Simulation summary

La2Hf2O7 in non-crystalline form, reaction Hf-O + H2 → Hf-H + H-O of one molecule with one Hf-O bond, at one 2.15 Å bond picked for a low transition state and for a low product, with the attacked Hf bonded to 6 O, and the leaving O to 2 Hf and 2 La at angles of 90°, 123° and 126° to the bond, at the transition state; r2SCAN+rVV10 (remark: a learned potential made the glass; other bonds change too); Bader charge on the attacked Hf atom 2.51 e; Bader charge of the leaving oxygen -1.33 e; Bader charge of the molecule's attacking hydrogen -0.38 e; AIM charge on the hydrogen atom being transferred 0.28 e